formula	symmetry	case	theory	result
Hf2NiCu	Amm2	-1% biaxial strain in the (001) plane	PBEsol	longest Cu–neighbour distance in the first coordination sphere 2.764 Å
IrNi5Cu2Al8	Cmmm	+1% biaxial strain in the (001) plane	PBEsol	longest Cu–neighbour distance in the first coordination sphere 2.543 Å; strain along the (001) plane normal -0.719 %
Cu2WS2Se2	P2	+1.5% uniaxial strain along [010]	rev-vdW-DF2	longest Cu–neighbour distance in the first coordination sphere 2.794 Å
Ni2Cu3	C2/m	+1.2% biaxial strain in the (001) plane	PBE	longest Cu–neighbour distance in the first coordination sphere 2.566 Å; strain along the (001) plane normal -1.289 %
cesium copper tribromide	C222_1	-0.5% biaxial strain in the (010) plane	r2SCAN	longest Cu–neighbour distance in the first coordination sphere 2.523 Å; strain along the (010) plane normal 0.310 %
Ag5CuSn2	Pmm2	-	PBEsol	longest Cu–neighbour distance in the first coordination sphere 2.972 Å
AgCuS	Pnma	+1% uniaxial strain along [010]	PBE	longest Cu–neighbour distance in the first coordination sphere 2.342 Å; mean strain normal to the load axis -0.357 %
AgCu3As4S4	Pm	-1% biaxial strain in the (001) plane	PBEsol	longest Cu–neighbour distance in the first coordination sphere 2.387 Å; strain along the (001) plane normal 0.851 %
NiCu2Al	P2/m	+2.4% biaxial strain in the (010) plane	PBEsol	longest Cu–neighbour distance in the first coordination sphere 2.656 Å; strain along the (010) plane normal -2.418 %
ScBa2Cu3O7	Pmmm	at 4 GPa	PBEsol	longest Cu–neighbour distance in the first coordination sphere 1.921 Å; relative volume change -2.898 %
Ni6AuCu2Sn3	Immm	+2% biaxial strain in the (100) plane	PBEsol	longest Cu–neighbour distance in the first coordination sphere 2.852 Å; strain along the (100) plane normal -2.091 %
CuH4CoO4	P-1	-0.8% uniaxial strain along [100]	rVV10	longest Cu–neighbour distance in the first coordination sphere 2.033 Å; mean strain normal to the load axis 0.279 %